First-principles data

r2SCAN+rVV10 run on InNb₃O₉ [Pc, #7] finished: formation enthalpy = -2.7 eV atom⁻¹